Computed values

Calculations on I$_{4}$MnNa$_{2}$ (No. 121) with r2SCAN yield a mean atomic volume of 46.0 Å^3/atom.
Calculations on Cl$_{7}$Nb$_{3}$Se (No. 156) with HSE06 yield a theoretical smallest direct gap of 1.66 eV.
With r2SCAN, we obtain for B$_{2}$CLaRh$_{2}$ (No. 139) a bulk modulus B of 198 GPa.
With r2SCAN, we obtain for ScNi4Al (P4/mmm) a density of 6.96 g/cc, a cohesive energy per atom of 4.84 eV atom⁻¹ and a density of states at the Fermi level of 0.252 per eV per atom.
With PBEsol, we obtain for K$_{2}$NbO$_{6}$Ru (No. 74) a density of 4.31 g/cc.
Calculations on F$_{6}$FeMo (No. 148) with PBE0 yield an E$_{g}$^PBE0 of 2.75 eV.
Calculations on BaClInO$_{2}$ (No. 99) with r2SCAN yield a formation energy of -2.22 eV atom⁻¹.
With PBEsol, we obtain for Dy2SiTe (Pm) a density of 7.68 g/cc and a density of states at the Fermi level of 0.27 per eV per atom.
With HSE06, we obtain for Al$_{2}$BaF$_{5}$N (No. 71) a theoretical smallest direct gap of 2.67 eV.
Calculations on AgC$_{6}$LiMg$_{2}$ (No. 1) with HSE06 yield a theoretical energy gap of 3.33 eV.
With r2SCAN+rVV10, we obtain for Co$_{2}$O$_{2}$(SO$_{4}$)·3H$_{2}$O (No. 2) a density of 3.25 g/cc, an energy relative to competing phases of 38 meV per atom and a cohesive energy per atom of 4.14 eV atom⁻¹.
Calculations on F$_{6}$LuNaTl$_{2}$ (No. 225) with HSE06 yield a magnetic moment of 0.00 μB per atom.